Task: estimate the r²SCAN on HSE06 geometries result for C on O's site next to Sn on In's site in bixbyite In2O3 [Ia-3] (charge 0, spin 1/2, on the In site with 6 O at a mean 2.18 Å, about C1 symmetry, nucleus: In with 1 C at 2.15 Å and 5 O at 2.19 to 2.29 Å, 2.15 Å from the atom with the most spin) (remark: the isotropic part lacks core polarization).
Answer: isotropic part of the ¹¹⁵In hyperfine interaction -157 MHz and axial hyperfine parameter b for indium-115 (with A∥ = a + 2b) 5.55 MHz